First-principles data

crystal; system; theory; remark; result
wet-etch step in which aqueous F⁻ breaks the Ge-O bond of the GeO2 cluster model GeCl3-OGeH3; 3 extra explicit H2O, [etchant] = 1 M, associative pathway; LC-ωPBE-D3(BJ)/SMD//B3LYP-D4; this method missed its lab check; "Gibbs energy of the fourth transition state relative to the separated reactants (Ge-O breaks, 25 °C) 32.2 kJ/mol; Gibbs energy of the product complex relative to the separated reactants (25 °C) 9.9 kJ/mol"
scission of the Si-N bond of Si(NH2)2F-NHSiH3 (a Si3N4 model cluster) by HF2⁻ in aqueous solution; 6 extra explicit H2O, [etchant] = 1 M, associative pathway; ωB97M-V/SMD//B3LYP-D4; this method missed its lab check; "Gibbs energy of the fourth transition state relative to the separated reactants (Si-N breaks, 25 °C) 15.5 kJ/mol; Gibbs energy of the product complex relative to the separated reactants (25 °C) -59.1 kJ/mol"
aqueous-phase Si–N bond scission by HF + H3O⁺ in the SiCN model cluster Si(NH2)3-N(CH3)SiH3; reactants plus 3 explicit H2O, preformed etchant complex conc. 1 M, associative mechanism; r²SCAN-D4/SMD//B3LYP-D4; "this method missed its lab check; in ωB97M-V/SMD it lies below a neighboring minimum, so is no barrier from that side"; Gibbs energy of the fourth transition state relative to the separated reactants (H transfer, 25 °C) -135.0 kJ/mol
H2PO4⁻-assisted hydrolysis of the Si–N bond in SiF3-NHSiH3 (a silicon nitride cluster model) in aqueous solution; 3 extra explicit H2O, [etchant] = 1 M, associative pathway; LC-ωPBE-D3(BJ)/SMD//B3LYP-D4; "this method missed its lab check; in ωB97M-V/SMD it lies below a neighboring minimum, so is no barrier from that side"; "Gibbs energy of the fourth transition state relative to the separated reactants (H transfer, 25 °C) -44.6 kJ/mol; Gibbs energy of the seventh transition state relative to the separated reactants (H transfer, 25 °C) -39.9 kJ/mol"
reaction of H3PO4 with SiF3–OSi(OH)2F (model compound for SiO2) that cleaves the Si–O linkage in aqueous solution; 3 extra explicit H2O, [etchant] = 1 M, associative pathway; ωB97M-V/C-PCM//B3LYP-D4; this method missed its lab check; "Gibbs energy of the fourth transition state relative to the separated reactants (Si-O breaks and H transfer, 25 °C) 48.7 kJ/mol; Gibbs energy of the product complex relative to the separated reactants (25 °C) 32.0 kJ/mol"
the aqueous cleavage of the Si-O bond of SiF3-OSi(OSiH3)3 (a cluster model of SiO2) by HF; 3 further explicit waters, etchant at 1 mol/L, associative path; LC-ωPBE-D3(BJ)/SMD//B3LYP-D4; this method missed its lab check; "Gibbs energy of the fourth transition state relative to the separated reactants (Si-O breaks and H transfer, 25 °C) 26.7 kJ/mol; Gibbs energy of the product complex relative to the separated reactants (25 °C) 5.9 kJ/mol"
aqueous Si–N bond cleavage in Si(NHSiH3)3-NH2 (Si3N4 cluster model) by H2O with the assistance of H2SO4; reactants plus 3 explicit H2O, preformed etchant complex conc. 1 M, associative mechanism; LC-ωPBE-D3(BJ)/SMD//B3LYP-D4; this method missed its lab check; "Gibbs energy of the fourth transition state relative to the separated reactants (Si-N breaks, 25 °C) -10.9 kJ/mol; Gibbs energy of the product complex relative to the separated reactants (25 °C) -86.2 kJ/mol"
aqueous-phase Zr–O bond scission in the ZrO2 cluster model Zr(OH)3-OZr(OH)3 by HO2⁻ without O–O cleavage in the anion; 3 added explicit waters, c(etchant) = 1 mol/L, via initial addition of the new group to the metal; PBE0-D3(BJ)/SMD//B3LYP-D4; "this method missed its lab check; includes the metal's uptake of water; the metal may hold too few waters; forms with a further bridge, which can be much lower, were left out"; "Gibbs energy of the fourth transition state relative to the separated reactants (2 H transfers, 25 °C) -75.5 kJ/mol; Gibbs energy of the fourth intermediate relative to the separated reactants (with the bond whole and a new group other than water on the metal, 25 °C) -109.2 kJ/mol; Gibbs energy of the fifth transition state relative to the separated reactants (Zr-O breaks, 25 °C) -65.8 kJ/mol; Gibbs energy of the product complex relative to the separated reactants (25 °C) -72.5 kJ/mol"
HF2⁻-mediated Si–O bond scission in aqueous Si(OH)3-OSn(OH)3 (a molecular model of tin silicate); 3 extra explicit H2O, [etchant] = 1 M, associative pathway; LC-ωPBE-D3(BJ)/SMD//B3LYP-D4; "this method missed its lab check; includes the metal's uptake of water; the metal may hold too few waters; forms with a further bridge, which can be much lower, were left out"; "Gibbs energy of the fourth transition state relative to the separated reactants (Si-O breaks and H transfer, 25 °C) -11.8 kJ/mol; Gibbs energy of the product complex relative to the separated reactants (25 °C) -45.1 kJ/mol"
the aqueous cleavage of the Si-O bond of Si(OSi(OH)3)2F-OSi(OH)3 (a cluster model of SiO2) by water; 3 further explicit waters, in pure water, associative path; PBE0-D3(BJ)/SMD//B3LYP-D4; this method missed its lab check; "Gibbs energy of the fourth transition state relative to the separated reactants (Si-O breaks, 25 °C) 54.9 kJ/mol; Gibbs energy of the product complex relative to the separated reactants (25 °C) 10.8 kJ/mol"
the aqueous cleavage of the Si-N bond of Si(NH2)F2-N(SiH3)2 (a cluster model of silicon nitride) by H3PO4; 3 further explicit waters, etchant at 1 mol/L, associative path; PBE0-D3(BJ)/SMD//B3LYP-D4; this method missed its lab check; "Gibbs energy of the fourth transition state relative to the separated reactants (H transfer, 25 °C) -18.4 kJ/mol; Gibbs energy of the fourth intermediate relative to the separated reactants (adduct, 25 °C) -24.5 kJ/mol; Gibbs energy of the fifth transition state relative to the separated reactants (H transfer, 25 °C) -18.6 kJ/mol; Gibbs energy of the fifth intermediate relative to the separated reactants (adduct, 25 °C) -30.8 kJ/mol; Gibbs energy of the sixth transition state relative to the separated reactants (Si-N breaks, 25 °C) -11.9 kJ/mol; Gibbs energy of the product complex relative to the separated reactants (25 °C) -49.1 kJ/mol"
neutral aqueous hydrolysis of the Si–N linkage in a Si(OSiH3)3-NHSiH3 cluster representing silicon oxynitride; neat H₂O, associative path, 3 added explicit H₂O; r²SCAN-D4/SMD//B3LYP-D4; this method missed its lab check; "Gibbs energy of the fourth transition state relative to the separated reactants (Si-N breaks, 25 °C) 22.6 kJ/mol; Gibbs energy of the product complex relative to the separated reactants (25 °C) -9.9 kJ/mol"
reaction of HF with SiF3–OSiH3 (model compound for SiO2) that cleaves the Si–O linkage in aqueous solution; 3 extra explicit H2O, [etchant] = 1 M, associative pathway; ωB97M-V/SMD//B3LYP-D4; this method missed its lab check; "Gibbs energy of the fourth transition state relative to the separated reactants (Si-O breaks and H transfer, 25 °C) 26.1 kJ/mol; Gibbs energy of the product complex relative to the separated reactants (25 °C) -3.8 kJ/mol"
Ge(OH)2F-SiH3 + HO2⁻ reaction in aqueous solution (Ge–Si bond oxidation, SiGe cluster model); explicit solvation by 3 extra waters, 1 molar etchant, oxidation in more than one elementary step; r²SCAN-D4/SMD//B3LYP-D4; this method missed its lab check; "Gibbs energy of the fourth transition state relative to the separated reactants (Si-O forms and 2 H transfers, 25 °C) -28.5 kJ/mol; Gibbs energy of the fourth intermediate relative to the separated reactants (with the bond broken and nothing in its place, 25 °C) -49.0 kJ/mol; Gibbs energy of the fifth transition state relative to the separated reactants (Si-O breaks and H transfer, 25 °C) -45.3 kJ/mol; Gibbs energy of the fifth intermediate relative to the separated reactants (with the bond broken and nothing in its place, 25 °C) -85.0 kJ/mol; Gibbs energy of the sixth transition state relative to the separated reactants (Ge-O forms, O-O breaks and H transfer, 25 °C) -50.0 kJ/mol; Gibbs energy of the product complex relative to the separated reactants (25 °C) -483.8 kJ/mol"
aqueous cleavage of the Si-N bond of Si(NH2)3-NHSiH3 (a cluster model of silicon nitride) by water (helped by acetic acid); 3 extra explicit H2O, [etchant] = 1 M, associative pathway; ωB97M-V/SMD//B3LYP-D4; this method missed its lab check; "Gibbs energy of the fourth transition state relative to the separated reactants (Si-N breaks, 25 °C) -4.0 kJ/mol; Gibbs energy of the product complex relative to the separated reactants (25 °C) -102.4 kJ/mol"
the aqueous cleavage of the Si-C bond of SiF3-CH3 (a cluster model of a low-k organosilicate) by acid hydrolysis with H3O⁺; 3 further explicit waters, etchant at 1 mol/L, associative path; PBE0-D3(BJ)/SMD//B3LYP-D4; "this method missed its lab check; probably too high, as the hydronium must stay beside the bond"; "Gibbs energy of the fourth transition state relative to the separated reactants (Si-O forms, Si-C breaks and 3 H transfers, 25 °C) 178.3 kJ/mol; Gibbs energy of the product complex relative to the separated reactants (25 °C) -26.6 kJ/mol"
scission of the Si-N bond of Si(NH2)(OH)2-N(SiH3)2 (a Si3N4 model cluster) by HF2⁻ in aqueous solution; 3 extra explicit H2O, [etchant] = 1 M, associative pathway; LC-ωPBE-D3(BJ)/SMD//B3LYP-D4; this method missed its lab check; "Gibbs energy of the fourth transition state relative to the separated reactants (Si-N breaks, 25 °C) 46.9 kJ/mol; Gibbs energy of the product complex relative to the separated reactants (25 °C) -42.4 kJ/mol"
the aqueous cleavage of the Si-O bond of Si(OH)3-OGe(OH)3 (a cluster model of SiGe's oxide) by water (helped by H3PO4); 3 further explicit waters, etchant at 1 mol/L, associative path; ωB97M-V/SMD//B3LYP-D4; this method missed its lab check; "Gibbs energy of the fourth transition state relative to the separated reactants (Si-O breaks, 25 °C) 74.9 kJ/mol; Gibbs energy of the product complex relative to the separated reactants (25 °C) 19.9 kJ/mol"
aqueous SiF3-OGe(OH)3 + HF reaction (Si–O cleavage, SiGe oxide cluster model); 3 extra explicit H2O, [etchant] = 1 M, associative pathway; ωB97M-V/C-PCM//B3LYP-D4; "this method missed its lab check; in ωB97M-V/SMD it lies below a neighboring minimum, so is no barrier from that side"; Gibbs energy of the fourth transition state relative to the separated reactants (H transfer, 25 °C) 22.6 kJ/mol
aqueous Si-N acid hydrolysis of SiF3-N(SiH3)2 (SiN cluster model) with H3O⁺; 3 extra explicit H2O, [etchant] = 1 M, associative pathway; r²SCAN-D4/SMD//B3LYP-D4; this method missed its lab check; "Gibbs energy of the fourth transition state relative to the separated reactants (Si-N breaks, 25 °C) 31.6 kJ/mol; Gibbs energy of the product complex relative to the separated reactants (25 °C) 2.7 kJ/mol"
HF2⁻-induced splitting of Si(NH2)3-NHSi(CH3)3 (SiCN model cluster) at its Si–N bond under aqueous conditions; 3 extra explicit H2O, [etchant] = 1 M, associative pathway; ωB97M-V/C-PCM//B3LYP-D4; this method missed its lab check; "Gibbs energy of the fourth transition state relative to the separated reactants (Si-N breaks, 25 °C) 22.5 kJ/mol; Gibbs energy of the product complex relative to the separated reactants (25 °C) 1.0 kJ/mol"
the aqueous cleavage of the Si-O bond of SiF3-OSi(OH)2F (a cluster model of SiO2) by OH⁻; 3 further explicit waters, etchant at 1 mol/L, associative path; PBE0-D3(BJ)/SMD//B3LYP-D4; this method missed its lab check; "Gibbs energy of the fourth transition state relative to the separated reactants (Si-O breaks and 3 H transfers, 25 °C) -21.9 kJ/mol; Gibbs energy of the product complex relative to the separated reactants (25 °C) -84.7 kJ/mol"
H2PO4⁻-assisted hydrolysis of the Si–N bond in Si(NHSiH3)2(NH2)-NH2 (a silicon nitride cluster model) in aqueous solution; 3 extra explicit H2O, [etchant] = 1 M, associative pathway; LC-ωPBE-D3(BJ)/SMD//B3LYP-D4; "this method missed its lab check; in ωB97M-V/SMD it lies below a neighboring minimum, so is no barrier from that side"; Gibbs energy of the fourth transition state relative to the separated reactants (H transfer, 25 °C) -18.1 kJ/mol
aqueous-phase scission of the niobium–oxygen bond in NbO(OH)2-ONbO(OH)2 (a molecular model for Nb2O5) by H2O2 (whose oxygen–oxygen bond stays intact); 3 added explicit waters, c(etchant) = 1 mol/L, via initial addition of the new group to the metal; ωB97M-V/SMD//B3LYP-D4; "this method missed its lab check; no saddle was found, so a constrained structure stands in for it; includes the metal's uptake of water; the metal may hold too few waters; forms with a further bridge, which can be much lower, were left out"; Gibbs energy of the fourth transition state relative to the separated reactants (Nb-O breaks, 25 °C) -11.5 kJ/mol